Simulation summary

| Formula | Symmetry | Case | Theory | Remark | Defect formation enthalpy ΔHf [eV] |
|---|---|---|---|---|---|
| ZnTe | P63mc | neutral V_Te defect (site 2 of 2), 32-atom cell, Te-rich | PET-OMat-S+D3(BJ) (machine-learned potential) | - | 3.15 |
| Al6N5P | P3m1 | neutral V_N defect (site 5 of 5), 36-atom cell, from the pure elements | revPBE | doubtful: it includes the strain energy of another functional's geometry | 5.78 |